DFT results

| crystal | space group | functional | remark | formation energy referenced to the I-42m phases of Cs3TcO4 and Rb3TcO4 [meV atom⁻¹] |
|---|---|---|---|---|
| tetragonal CsRb2TcO4 (cesium rubidium technetium oxide) | #121 | SG4 | doubtful: the cell and its end members may not have kept one structure | -6.115 |